Compound; System; Functional; Remark; Activation energy of the forward reaction [eV]; Ea,rev [eV]
a regular Si-N bond near the interface of nitrided SiO2 on Si(001); 1.5 Å into the amorphous SiO2 from interface 1, total charge 0, reaction: Si-N + HF → Si-F + H-N; HISS; "one path at one site in one model; may include a change elsewhere in the stack; more than one step, with one saddle converged; not checked against measurements"; 0.70; 1.49